Relaxed structures from a DFT study of these cases:
- bis(ethylbenzene)molybdenum adsorbed on amorphous Si3N4 with 4.3 F and 4.3 NH per nm²
- the reaction Mo(PhEt)2 → Mo(PhEt)* + PhEt (Mo(PhEt)2 = bis(ethylbenzene)molybdenum) on amorphous Si3N4 with 4.3 F and 4.3 NH per nm²
- the reaction N-H* + Mo(PhEt)2 → N-Mo(PhEt)(PhEt·H)* (Mo(PhEt)2 = bis(ethylbenzene)molybdenum) on amorphous Si3N4 with 4.3 F and 4.3 NH per nm²

They can include metastable forms and reference structures, such as a clean host or a free molecule. Learned potentials proposed many of the starting structures, and made any amorphous part.

A slab (C8F5H28MoN41Si31), relaxed in r2SCAN+rVV10 with the first 39 atoms held:
114
Lattice="10.7284 0 0 0.5929 10.8538 0 0 0 32.5" pbc="T T F"
H 2.188 4.547 6
H 5.754 2.33 6.18
H 10.494 4.26 6.169
H 3.997 7.335 6.398
H 6.981 8.052 6.418
H 3.483 2.948 6.589
H 6.258 10.457 6.727
H 5.228 4.858 6.786
Si 1.007 4.578 6.898
H 1.956 8.568 7.009
H 10.335 1.802 7.178
N 3.734 6.919 7.282
Si 5.192 1.868 7.478
N 3.711 2.662 7.536
N 8.811 6.255 7.483
H 2.967 10.382 7.474
N 5.474 0.144 7.553
H 8.732 0.884 7.606
H 11.187 8.916 7.608
N 0.959 6.191 7.706
Si 7.428 7.49 7.714
N 8.138 0.096 7.828
Si 4.791 5.75 7.882
Si 2.231 7.385 7.867
N 10.335 8.554 8.019
N 1.193 3.546 8.275
Si 10.277 6.88 8.401
N 3.258 10.443 8.433
Si 10.619 2.415 8.501
N 6.178 6.616 8.522
Si 6.696 0.455 8.708
N 6.376 2.136 8.839
Si 2.89 3.427 8.774
Si 9.291 9.658 8.783
Si 8.696 4.95 8.914
N 7.897 8.588 8.904
N 9.094 3.269 8.985
N 3.942 4.813 9.137
N 2.371 7.853 9.543
Si 2.256 0.8 9.619
N 0.536 1.133 9.572
Si 3.483 9.269 9.641
Si 7.494 3.034 9.814
N 9.792 5.951 9.784
N 7.269 4.74 9.884
N 3.075 2.273 10.01
Si 6.638 8.912 10.047
N 4.971 8.644 10.063
Si 6.421 6.202 10.214
N 7.119 10.529 10.345
N 9.681 10.467 10.334
Si 3.924 5.103 10.823
N 3.394 10.563 10.815
Si 10.556 0.229 10.936
Si 1.93 7.066 11.07
N 7.076 7.575 11.067
N 2.279 5.338 11.229
N 5.011 6.295 11.236
N 7.778 2.443 11.416
Si 9.996 5.76 11.451
Si 8.436 10.328 11.521
Si 3.646 2.469 11.64
N 4.637 3.813 11.649
N 11.074 7.072 11.681
Si 4.648 7.929 11.674
N 10.484 4.125 11.84
N 0.987 9.702 11.781
N 4.725 1.267 12.217
Si 9.407 2.752 12.231
N 2.97 7.913 12.18
N 10.476 1.384 12.257
Si 1.42 4.272 12.304
Si 4.329 10.714 12.275
Si 10.623 8.548 12.436
N 8.944 8.87 12.405
Si 6.446 1.746 12.479
N 8.701 6.027 12.54
Si 7.913 7.516 12.517
N 2.2 2.76 12.586
H 4.964 4.115 12.561
N 5.216 9.273 12.639
N 7.376 0.394 12.891
Si 2.166 9.326 13.1
Si 1.256 1.445 13.212
N 2.313 0.057 13.343
H 8.661 5.425 13.351
H 5.239 9.079 13.636
F 6.291 2.778 13.682
F 8.959 3.062 13.728
F 1.427 5.095 13.706
H 7.88 10.717 13.745
F 7.043 7.56 13.851
N 0.788 8.486 13.94
Mo 2.646 7.227 14.452
F 0.766 1.831 14.671
H 11.174 8.91 14.794
H 5.431 5.915 15.007
H 5.379 8.416 15.219
C 4.559 6.416 15.406
C 4.505 7.84 15.495
H 3.413 4.621 15.718
C 3.455 5.692 15.888
C 3.407 8.498 16.126
H 3.394 9.582 16.182
C 2.308 6.344 16.44
C 2.281 7.762 16.572
H 1.443 5.763 16.735
H 1.021 9.466 16.811
H 10.918 7.911 16.945
C 1.109 8.447 17.208
C 1.242 8.519 18.73
H 2.143 9.067 19.011
H 1.314 7.517 19.156
H 11.111 9.021 19.177

A slab (C16F5H38MoN41Si31), relaxed in r2SCAN+rVV10 with the first 39 atoms held:
132
Lattice="10.7284 0 0 0.5929 10.8538 0 0 0 32.5" pbc="T T F"
H 2.188 4.547 6
H 5.754 2.33 6.18
H 10.494 4.261 6.169
H 3.997 7.335 6.398
H 6.981 8.052 6.418
H 3.483 2.948 6.589
H 6.258 10.457 6.727
H 5.228 4.859 6.786
Si 1.007 4.577 6.898
H 1.956 8.568 7.009
H 10.335 1.802 7.179
N 3.734 6.919 7.282
Si 5.192 1.868 7.478
N 3.711 2.662 7.536
N 8.811 6.255 7.483
H 2.967 10.382 7.474
N 5.474 0.144 7.553
H 8.732 0.884 7.606
H 11.187 8.916 7.608
N 0.959 6.191 7.706
Si 7.428 7.49 7.714
N 8.138 0.096 7.828
Si 4.791 5.75 7.882
Si 2.231 7.385 7.867
N 10.335 8.554 8.019
N 1.193 3.546 8.275
Si 10.277 6.88 8.401
N 3.258 10.443 8.433
Si 10.619 2.415 8.501
N 6.178 6.616 8.522
Si 6.697 0.455 8.707
N 6.376 2.136 8.839
Si 2.889 3.427 8.774
Si 9.291 9.658 8.783
Si 8.696 4.95 8.914
N 7.897 8.588 8.904
N 9.094 3.269 8.985
N 3.942 4.813 9.137
N 2.371 7.853 9.543
Si 2.269 0.8 9.615
N 0.545 1.141 9.561
Si 3.479 9.263 9.639
Si 7.496 3.032 9.815
N 9.795 5.962 9.796
N 7.269 4.738 9.883
N 3.092 2.268 9.997
N 4.977 8.639 10.034
Si 6.637 8.915 10.036
Si 6.417 6.196 10.211
N 7.1 10.53 10.345
N 9.639 10.519 10.312
Si 3.918 5.101 10.826
N 3.432 10.57 10.806
Si 10.532 0.239 10.885
Si 1.945 7.083 11.117
N 7.059 7.574 11.063
N 5.006 6.293 11.242
N 2.289 5.345 11.275
N 7.786 2.448 11.421
Si 10.018 5.759 11.466
Si 8.423 10.33 11.514
Si 3.662 2.453 11.625
N 4.64 3.806 11.641
Si 4.677 7.944 11.641
N 0.973 9.658 11.584
N 10.49 4.107 11.828
N 11.092 7.062 11.769
N 4.748 1.268 12.224
Si 9.423 2.737 12.23
N 3.021 7.995 12.157
N 10.478 1.346 12.254
Si 1.427 4.234 12.321
Si 4.369 10.706 12.265
N 8.943 8.864 12.377
Si 6.463 1.751 12.487
N 2.206 2.701 12.547
N 8.699 6.018 12.536
Si 7.918 7.509 12.498
Si 10.634 8.584 12.472
H 4.983 4.094 12.551
N 5.272 9.273 12.618
N 7.379 0.389 12.893
Si 2.106 9.355 12.883
Si 1.275 1.394 13.19
H 8.636 5.41 13.341
N 2.923 10.844 13.309
H 5.533 9.127 13.585
F 6.31 2.783 13.691
F 8.988 3.029 13.737
F 1.419 4.894 13.774
F 7.026 7.552 13.832
H 7.934 10.742 13.769
N 0.835 8.811 13.908
F 0.81 1.778 14.66
H 9.475 0.166 14.793
H 2.43 6.581 15.005
H 8.663 8.903 15.064
H 10.619 5.947 15.232
H 3.738 8.726 15.186
C 10.012 10.484 15.737
C 2.969 8.476 15.908
Mo 0.909 9.103 15.942
C 9.077 9.409 15.93
C 2.467 7.034 15.994
H 1.452 4.333 16.343
C 10.789 6.003 16.311
H 7.576 7.341 16.445
H 10.502 3.867 16.587
H 3.124 6.427 16.64
C 1.049 7.099 16.597
H 5.891 9.189 16.618
C 0.517 4.633 16.819
H 9.834 6.272 16.773
C 9.985 0.184 16.942
H 10.651 1.035 16.866
C 2.828 9.269 17.083
C 8.59 9.065 17.185
H 3.388 10.188 17.207
C 7.554 7.989 17.324
C 6.153 8.582 17.487
H 5.402 7.797 17.585
C 0.961 7.854 17.817
H 0.672 4.651 17.9
C 1.877 8.89 18.066
H 7.788 7.369 18.196
C 10.007 10.724 18.192
C 9.019 9.773 18.33
H 6.094 9.223 18.368
H 10.846 7.721 18.489
H 1.721 9.533 18.923
H 9.777 0.396 19.069
H 8.604 9.535 19.302

A slab (C16F5H38MoN41Si31), relaxed in r2SCAN+rVV10 with the first 39 atoms held:
132
Lattice="10.7284 0 0 0.5929 10.8538 0 0 0 32.5" pbc="T T F"
H 2.188 4.547 6
H 5.754 2.33 6.18
H 10.494 4.26 6.169
H 3.997 7.335 6.398
H 6.981 8.052 6.418
H 3.483 2.948 6.589
H 6.258 10.457 6.727
H 5.228 4.858 6.786
Si 1.007 4.578 6.898
H 1.956 8.568 7.009
H 10.335 1.802 7.178
N 3.734 6.919 7.282
Si 5.192 1.868 7.478
N 3.711 2.662 7.536
N 8.811 6.255 7.483
H 2.967 10.382 7.474
N 5.474 0.144 7.553
H 8.732 0.884 7.606
H 11.187 8.916 7.608
N 0.959 6.191 7.706
Si 7.428 7.49 7.714
N 8.138 0.096 7.828
Si 4.791 5.75 7.882
Si 2.231 7.385 7.867
N 10.335 8.554 8.019
N 1.193 3.546 8.275
Si 10.277 6.88 8.401
N 3.258 10.443 8.433
Si 10.619 2.415 8.501
N 6.178 6.616 8.522
Si 6.696 0.455 8.708
N 6.376 2.136 8.839
Si 2.89 3.427 8.774
Si 9.291 9.658 8.783
Si 8.696 4.95 8.914
N 7.897 8.588 8.904
N 9.094 3.269 8.985
N 3.942 4.813 9.137
N 2.371 7.853 9.543
Si 2.269 0.8 9.614
N 0.545 1.141 9.561
Si 3.479 9.263 9.639
Si 7.496 3.032 9.815
N 9.795 5.961 9.795
N 7.268 4.738 9.883
N 3.091 2.269 9.998
N 4.977 8.638 10.032
Si 6.637 8.915 10.036
Si 6.417 6.196 10.21
N 7.1 10.531 10.346
N 9.639 10.518 10.312
Si 3.918 5.101 10.826
N 3.432 10.57 10.806
Si 10.532 0.238 10.885
Si 1.945 7.084 11.116
N 7.059 7.575 11.063
N 5.006 6.293 11.241
N 2.289 5.345 11.275
N 7.785 2.448 11.421
Si 10.018 5.759 11.466
Si 8.423 10.33 11.515
Si 3.661 2.453 11.626
N 4.639 3.807 11.642
Si 4.678 7.943 11.639
N 0.974 9.657 11.583
N 10.49 4.107 11.828
N 11.091 7.063 11.768
N 4.747 1.268 12.225
Si 9.423 2.736 12.23
N 3.023 7.995 12.156
N 10.477 1.345 12.254
Si 1.427 4.234 12.323
Si 4.368 10.706 12.265
N 8.943 8.864 12.378
Si 6.463 1.751 12.487
N 8.7 6.018 12.536
Si 7.919 7.508 12.497
Si 10.635 8.585 12.475
N 2.205 2.701 12.55
H 4.983 4.095 12.551
N 5.272 9.274 12.616
N 7.379 0.389 12.893
Si 2.105 9.353 12.884
Si 1.273 1.393 13.191
H 8.631 5.407 13.338
N 2.922 10.843 13.309
H 5.543 9.129 13.58
F 6.31 2.782 13.691
F 8.987 3.029 13.736
F 1.418 4.897 13.775
F 7.023 7.551 13.83
H 7.937 10.744 13.77
N 0.838 8.805 13.909
F 0.808 1.774 14.662
H 9.498 0.129 14.812
H 2.459 6.585 15.005
H 8.666 8.881 15.044
H 3.746 8.747 15.15
H 10.656 5.893 15.312
C 10.031 10.431 15.746
C 2.995 8.494 15.889
C 9.079 9.37 15.919
C 2.507 7.047 15.989
Mo 0.934 9.065 15.957
H 1.575 4.323 16.35
C 10.868 5.954 16.383
H 7.626 7.257 16.408
H 3.186 6.46 16.63
C 1.103 7.079 16.635
H 5.92 9.082 16.585
H 10.652 3.812 16.67
H 10.685 0.948 16.899
C 0.656 4.598 16.869
H 9.924 6.193 16.884
C 10.025 0.091 16.964
C 2.86 9.29 17.064
C 8.614 8.988 17.166
H 3.402 10.222 17.17
C 7.592 7.898 17.292
H 5.441 7.679 17.541
C 6.183 8.472 17.452
H 0.859 4.619 17.942
C 1.038 7.841 17.851
C 1.935 8.9 18.067
H 7.83 7.274 18.16
C 10.009 10.646 18.209
H 6.111 9.107 18.336
C 9.03 9.695 18.327
H 10.939 7.701 18.543
H 1.782 9.549 18.92
H 9.758 0.325 19.092
H 8.594 9.452 19.289

A slab (C16F5H38MoN41Si31), relaxed in r2SCAN+rVV10 with the first 39 atoms held:
132
Lattice="10.7284 0 0 0.5929 10.8538 0 0 0 32.5" pbc="T T F"
H 2.188 4.547 6
H 5.754 2.33 6.18
H 10.494 4.261 6.169
H 3.997 7.335 6.398
H 6.981 8.052 6.418
H 3.483 2.948 6.589
H 6.258 10.457 6.727
H 5.228 4.859 6.786
Si 1.007 4.577 6.898
H 1.956 8.568 7.009
H 10.335 1.802 7.179
N 3.734 6.919 7.282
Si 5.192 1.868 7.478
N 3.711 2.662 7.536
N 8.811 6.255 7.483
H 2.967 10.382 7.474
N 5.474 0.144 7.553
H 8.732 0.884 7.606
H 11.187 8.916 7.608
N 0.959 6.191 7.706
Si 7.428 7.49 7.714
N 8.138 0.096 7.828
Si 4.791 5.75 7.882
Si 2.231 7.385 7.867
N 10.335 8.554 8.019
N 1.193 3.546 8.275
Si 10.277 6.88 8.401
N 3.258 10.443 8.433
Si 10.619 2.415 8.501
N 6.178 6.616 8.522
Si 6.697 0.455 8.707
N 6.376 2.136 8.839
Si 2.889 3.427 8.774
Si 9.291 9.658 8.783
Si 8.696 4.95 8.914
N 7.897 8.588 8.904
N 9.094 3.269 8.985
N 3.942 4.813 9.137
N 2.371 7.853 9.543
Si 2.264 0.799 9.617
N 0.54 1.137 9.569
Si 3.481 9.264 9.64
Si 7.495 3.032 9.816
N 9.793 5.963 9.793
N 7.269 4.739 9.883
N 3.089 2.267 9.997
N 4.98 8.643 10.03
Si 6.64 8.917 10.037
Si 6.419 6.198 10.211
N 7.111 10.531 10.344
N 9.656 10.494 10.322
Si 3.924 5.098 10.827
N 3.415 10.566 10.81
Si 10.53 0.25 10.911
Si 1.956 7.074 11.109
N 7.061 7.577 11.066
N 5.008 6.295 11.238
N 2.295 5.342 11.281
N 7.785 2.446 11.418
Si 10.015 5.754 11.461
Si 8.427 10.322 11.52
Si 3.659 2.457 11.625
N 4.647 3.804 11.639
Si 4.686 7.946 11.638
N 0.951 9.694 11.7
N 10.491 4.109 11.818
N 11.097 7.058 11.751
N 3.025 7.999 12.139
N 4.741 1.267 12.217
Si 9.418 2.749 12.231
N 10.476 1.365 12.264
Si 1.423 4.239 12.333
Si 4.362 10.709 12.267
N 8.95 8.852 12.384
Si 6.459 1.746 12.483
N 8.705 6.018 12.538
Si 7.913 7.502 12.507
Si 10.63 8.558 12.465
N 2.208 2.709 12.552
H 4.989 4.089 12.551
N 5.272 9.28 12.609
N 7.365 0.378 12.887
Si 2.143 9.335 12.921
Si 1.274 1.406 13.206
H 8.65 5.413 13.347
N 2.917 10.845 13.318
H 5.536 9.142 13.577
F 6.307 2.777 13.685
F 8.974 3.049 13.73
F 1.375 4.92 13.776
F 7.012 7.546 13.827
H 7.951 10.768 13.784
N 0.876 8.672 13.941
H 1.108 7.772 14.366
H 9.289 0.405 14.742
F 0.82 1.837 14.658
H 8.613 9.097 14.856
H 3.114 6.219 14.958
H 4.421 8.359 15.158
C 2.804 7.032 15.604
H 3.238 0.106 15.663
C 3.487 8.201 15.69
C 9.094 9.493 15.74
C 9.799 10.726 15.684
H 0.987 6.029 16.276
C 1.599 6.916 16.401
Mo 0.513 9.104 16.35
C 2.993 9.223 16.594
H 10.48 1.286 16.735
C 3.729 10.539 16.666
C 9.964 0.337 16.784
H 5.74 9.69 16.751
C 9.122 8.693 16.912
H 8.556 7.772 16.97
H 2.538 0.403 17.234
H 5.047 0.495 17.342
C 5.113 10.393 17.307
C 1.536 7.596 17.659
C 2.277 8.795 17.747
C 10.518 10.445 18.005
C 9.791 9.225 18.052
H 5.031 10.013 18.327
H 1.015 7.188 18.516
H 2.315 9.358 18.671
H 0.744 0.69 18.984
H 9.841 8.632 18.96
C 10.551 0.16 19.245
H 9.314 1.944 19.301
H 0.694 10.206 19.928
C 9.591 1.116 19.956
H 8.674 0.598 20.243
H 10.045 1.531 20.858
